DFT results

r2SCAN on HSE06 geometries predicts that the C–H complex (C_Si–H_i) in 3C-SiC (3C polytype, charge 0, spin 1/2, about C3v symmetry, nucleus: C with 1 C at 1.57 Å and 3 Si at 1.90 to 1.95 Å, 1.57 Å from the atom with the most spin, mean of 3 alike) (remark: in a test radical the isotropic part was over 25% off the all-electron value) has an isotropic ¹³C hyperfine coupling a of -9.92 MHz and an axial ¹³C hyperfine coupling b (A∥ = a + 2b) of 1.47 MHz.
DD-PBE0 on HSE06 geometries predicts that Ag on a lattice site (AgC) in cubic diamond (C) (charge -2, spin 1/2, about Cs symmetry, nucleus: C with 3 C at 1.48 to 1.49 Å and 1 Ag at 1.91 Å, with the most spin) has an isotropic ¹³C hyperfine coupling a of 61.4 MHz, an axial ¹³C hyperfine coupling b (A∥ = a + 2b) of 43.2 MHz and a net spin on the atom (in its Voronoi cell) of 0.343 electrons.